Simulation summary

Compound & Symmetry & Case & Functional & Remark & Result & lab value \\
\hline
Pt6FeCo5 & #71 & on the lattice of Mn6FeCo5 & DFT-PBEsol & - & DOS near E_F (about ±0.4 eV) 1.599 states/eV per atom; spin polarization near the Fermi level -35.18 %; largest atomic spin magnetic moment 2.443 Bohr magnetons & - \\
Ta3Cr7FeAl & #156 & - & DFT-PBEsol & - & DOS near E_F (about ±0.4 eV) 0.905 states/eV per atom & - \\
CrBi4Te7 & #12 & -0.8% biaxial strain in the (010) plane & DFT-r2SCAN & - & DOS near E_F (about ±0.4 eV) 0.171 states/eV per atom; spin polarization near the Fermi level 82.98 %; largest atomic spin magnetic moment 3.821 Bohr magnetons; E_strain 0.703 meV per atom; average in-plane stress (tensile positive) -0.410 GPa & - \\
C8H6N2O2Te4 & P-1 & -1% biaxial strain in the (010) plane & rVV10 & - & DOS near E_F (about ±0.4 eV) 0.101 states/eV per atom; E_strain 0.387 meV per atom; average in-plane stress (tensile positive) -0.420 GPa & - \\
Y4BSeS2 & Imma & Imma order with 46% unlike pairs & DFT-HSE06 & - & DOS near E_F (about ±0.4 eV) 0.234 states/eV per atom & - \\
Sn3Bi2Se3Te3 & #12 & +3% biaxial strain in the (010) plane & DFT-r2SCAN & - & DOS near E_F (about ±0.4 eV) 0.293 states/eV per atom; E_strain 17.37 meV per atom; average in-plane stress (tensile positive) 2.757 GPa & - \\
ordered In3P0.5Sb1.5Bi & #8 & - & SCAN & - & DOS near E_F (about ±0.4 eV) 0.090 states/eV per atom & - \\
La2YNi9 & #166 & +1.12% shear strain between [0001] and [1-100] & vdW-DF-C09 & - & DOS near E_F (about ±0.4 eV) 1.000 states/eV per atom & - \\
Pb (elemental lead) & #139 & - & DFT-PBEsol & - & DOS near E_F (about ±0.4 eV) 0.497 states/eV per atom; VRH shear modulus G 12.23 GPa; Young's modulus (Voigt–Reuss–Hill average) 33.81 GPa; elastic modulus C11 67.07 GPa; elastic modulus C12 31.82 GPa; elastic modulus C13 44.08 GPa & Pb (Fm-3m): Young's modulus 15.7 GPa (293 K); Pb (fcc, Fm-3m): shear modulus 5.5 GPa \\
ZrNbFe2P2 & #31 & - & DFT-HSE06 & doubtful: the average over energy may be far from the value at the Fermi level itself, and can even change the other way & DOS near E_F (about ±0.4 eV) 0.380 states/eV per atom & - \\
La4Bi3Te & #13 & +0.5% biaxial strain in the (100) plane & DFT-HSE06 & - & DOS near E_F (about ±0.4 eV) 0.276 states/eV per atom; E_strain 0.439 meV per atom; average in-plane stress (tensile positive) 0.393 GPa & - \\
Hf2NbSnS8 & #10 & +1% uniaxial strain along [001] & HSE06+D3(BJ) & - & DOS near E_F (about ±0.4 eV) 0.180 states/eV per atom; E_strain 0.907 meV per atom; uniaxial stress (tension positive) 1.337 GPa & - \\
HfTa2C & #63 & - & DFT (LDA) & - & DOS near E_F (about ±0.4 eV) 0.499 states/eV per atom & - \\
HfSn3S7Te & #156 & - & TPSS & - & DOS near E_F (about ±0.4 eV) 0.183 states/eV per atom & - \\
CrHfCN & #74 & - & HSE12s & - & DOS near E_F (about ±0.4 eV) 0.066 states/eV per atom; spin polarization near the Fermi level -1.25 %; largest atomic spin magnetic moment 2.681 Bohr magnetons & - \\
Zr2FePd & #123 & spins parallel & DFT (LDA) & - & DOS near E_F (about ±0.4 eV) 0.952 states/eV per atom; spin polarization near the Fermi level 9.77 %; largest atomic spin magnetic moment 0.687 Bohr magnetons & - \\